DFT results

Crystal & Symmetry & Theory & γ$_{surf}$ [J/m2] \\
\hline
trigonal LuCdAsSe(01$\bar{1}$3) surface & P3m1 & r2SCAN+rVV10 & 0.74 \\